(2×2)-O_hcp/Ru(0001) at θ_O = 0.25, F atom (bonded to Ru of the surface; one of 3 alike) of reacted ClF3 (split into Cl (on Ru) and 3 × F (on Ru)), coverage 0.99 per nm² by r2SCAN+rVV10 (remark: other products may be lower) → F–Ru bond length to the surface 1.92 Å, height above the topmost non-hydrogen atom of the adsorbate-free surface 0.7 Å